Computed values

Q: What does DFT-r2SCAN give for hexagonal Cu₆GaSi (P6̄m2)?
A: The interband ε2 (3 eV) is 11 and the interband ε2 (5 eV) is 8.1.

Task: estimate the DFT-r2SCAN result for hexagonal Ti₃Ni₂IrAl₃ (P6̄2m).
Answer: reflectance (450 nm) 51 %, reflectance (550 nm) 56 %, reflectance (633 nm) 56 % and reflectance (650 nm) 55 %

Q: What does DFT-r2SCAN give for tetragonal La₂Zn₄Ga₃Sn (P4̄m2)?
A: The electrons per atom (filled shells, Ga 4s) is 1.4, the band centre from the Fermi level (filled shells, Ga 4s) is -6.47 eV, the electrons per atom (filled shells, Ga 4p) is 2.8, the band centre from the Fermi level (filled shells, Ga 4p) is -2.66 eV, the electrons per atom (filled shells, Sn 5s) is 1.4 and the band centre from the Fermi level (filled shells, Sn 5s) is -7.76 eV.

Task: estimate the DFT-r2SCAN result for tetragonal Ca₅Rh₂Sb (I4/mcm).
Answer: nearest neighbours (Rh–Rh) 2.62 Å, nearest neighbours (Ca–Rh) 2.97 Å and nearest neighbours (Ca–Sb) 3.33 Å

Task: estimate the DFT-r2SCAN result for monoclinic K₂PaF₇ (C2/c).
Answer: electrons per atom (filled shells, F 2p) 5.5 and band centre from the valence band top (filled shells, F 2p) -1.35 eV

Task: estimate the DFT-HSE06 result for monoclinic Cs₂Li₂NiF₆ (C2/m).
Answer: calculated band gap 5.9 eV

Task: estimate the DFT-r2SCAN result for orthorhombic SrLaGe₂ (Pmc2₁).
Answer: magnetic moment 0.2 μB per atom

Task: estimate the r2SCAN+U shifted to the HSE06 gap result for TlSrMoF6 (P-31c).
Answer: refractive index at 589 nm (across c) 1.63 and refractive index at 589 nm (along c) 1.60